With MACE-MPA-0 (machine-learned potential), we obtain for MgTl2N2 (R-3m, no. 166) a V/N of 16.1 Å^3/atom.